DFT results

HSE06 run on CuSrGe (11-20) [P-6m2, No. 187], thickness t = 10.4 Å finished: E_vac − EF = 3.35 eV